DFT results

Compound; Space group; Case; Method; Remark; Result
cubic Y2O3; Ia-3; Hf on Y's site, charge 0, spin 1/2, on the Y site with 6 O at a mean 2.28 Å, about C1 symmetry, nucleus: Y with 6 O at 2.24 to 2.38 Å, 3.82 Å from the atom with the most spin; DFT-HSE06; -; "Voronoi atomic spin population ρ 0.158 electrons; net s-electron spin within the atom's projector augmented-wave sphere 0.007 electrons; site-projected net spin of p character (PAW sphere) 0.025 electrons; d-projected spin magnetization within the atom's PAW sphere 0.072 electrons; f-orbital spin population in the atom's PAW sphere 0.004 electrons"
monoclinic ZrO2; P21/c; Nb on Zr's site next to interstitial F, charge -1, spin 1/2, about C1 symmetry, nucleus: Zr with 7 O at 2.05 to 2.30 Å, 3.38 Å from the atom with the most spin; DD-PBE0 on HSE06 geometries; -; Voronoi atomic spin population ρ 0.003 electrons
4H-carborundum; -; Ta substituting for Si, 4H polytype, charge -1, spin 1, on the quasi-cubic site of Si, about C3v symmetry, nucleus: Si with 4 C at 1.84 to 1.92 Å, 2.89 Å from the atom with the most spin, mean of 3 alike; PBEsol on HSE06 geometries; -; Voronoi atomic spin population ρ 0.060 electrons
HfO2; Pca21; Al on Hf's site next to a vacancy of O, charge 0, spin 1/2, on the O site with 4 Hf at a mean 2.18 Å, about C1 symmetry, nucleus: Hf with 6 O at 2.03 to 2.22 Å, 3.5 Å from the atom with the most spin; DD-PBE0 on HSE06 geometries; the electron may be partly the host's own; Voronoi atomic spin population ρ 0.212 electrons
hafnium zirconate; No. 7; W substituting for Hf neighboring F substituting for O, polar orthorhombic phase, Hf and Zr in alternate (001) planes, charge -1, spin 1, on the O site with 2 Hf and 1 Zr at a mean 2.11 Å, about C1 symmetry, nucleus: Hf with 7 O at 2.06 to 2.21 Å, 3.18 Å from the atom with the most spin; DD-PBE0 on HSE06 geometries; -; Voronoi atomic spin population ρ 0.033 electrons
elemental silicon-I; -; substitutional Te dopant neighboring a substitutional In dopant, charge 0, spin 1/2, about C3v symmetry, nucleus: Si with 4 Si at 2.36 Å, 4.48 Å from the atom with the most spin, mean of 3 alike; PBEsol on HSE06 geometries; the cell is far too small for this state; Voronoi atomic spin population ρ 0.004 electrons
zinc-blende GaP; F-43m; Si on Ga's site next to a vacancy of P, charge +1, spin 1/2, about Cs symmetry, nucleus: P with 1 Si at 2.29 Å and 3 Ga at 2.39 Å, 2.29 Å from the atom with the most spin, mean of 2 alike; DFT-HSE06; this charge is never the stable one; "Voronoi atomic spin population ρ 0.049 electrons; net s-electron spin within the atom's projector augmented-wave sphere 0.003 electrons; site-projected net spin of p character (PAW sphere) 0.021 electrons; d-projected spin magnetization within the atom's PAW sphere 0.003 electrons"